Computed values

Calculations on orthorhombic TbCu(SO₄)(OH)₃ (space group Pnma) with r2SCAN+U yield a nearest neighbours (H–O) of 0.97 Å, a nearest neighbours (S–O) of 1.47 Å, a nearest neighbours (Cu–O) of 1.95 Å and a nearest neighbours (Tb–O) of 2.31 Å. With r2SCAN, we obtain for Co4Ir5 (space group Immm) a log moment slope with log volume of 1.29 and a hydrostatic bulk modulus of 279 GPa.